Computed values

GaSO3Cl2F in Cm, no. 8 by BSE on r2SCAN => linear dichroism of the F K edge 9.14 Mb, depth of the F K edge's first peak under the conduction band by the Bethe-Salpeter equation 4.0 eV